Computed values

BN (No. 187) by GFN1-xTB (tight binding) => lowest q = 0 optical phonon frequency ν$_{opt}$ (minus sign if imaginary) 10.61 cm^-1
LiMg (P-6m2), -0.75% biaxial strain in the (10-10) plane by CHGNet 0.3.0 (machine-learned potential) => lowest q = 0 optical phonon frequency ν$_{opt}$ (minus sign if imaginary) 129.0 cm^-1